Simulation summary

V$_{3}$Cu$_{4}$ (001) (I4/mmm, No. 139) by RPBE (remark: on (001), next to Cu) => E$_{a}$(CO$_{2}$(g) dissociative adsorption, RPBE) 1.47 eV, RPBE transition-state energy for CO$_{2}$ dissociation 1.47 eV, E$_{ads}$(dissociated CO$_{2}$, adjacent fragments, RPBE) 0.83 eV
PrNiRhAs$_{2}$ (112) (P4/nmm, No. 129) by RPBE (remark: on (112), nearest to Ni and Rh) => E$_{a}$(CO$_{2}$(g) dissociative adsorption, RPBE) 0.63 eV, RPBE activation energy for CO$_{2}$* dissociation 1.19 eV, RPBE transition-state energy for CO$_{2}$ dissociation 0.63 eV, E$_{ads}$(dissociated CO$_{2}$, adjacent fragments, RPBE) 0.05 eV
YPt$_{2}$Cu$_{6}$Au$_{4}$ (011) (Immm, No. 71) by RPBE (remark: on the Au side of (011), nearest to Pt and Y) => E$_{a}$(CO$_{2}$(g) dissociative adsorption, RPBE) 1.24 eV, RPBE transition-state energy for CO$_{2}$ dissociation 1.24 eV
V$_{3}$Ni$_{13}$Zn$_{2}$ (010) (Cmmm, No. 65) by RPBE (remark: on (010), C next to Ni, O to Ni and Zn) => E$_{a}$(CO$_{2}$(g) dissociative adsorption, RPBE) 1.04 eV, RPBE transition-state energy for CO$_{2}$ dissociation 1.04 eV, E$_{ads}$(dissociated CO$_{2}$, adjacent fragments, RPBE) 0.22 eV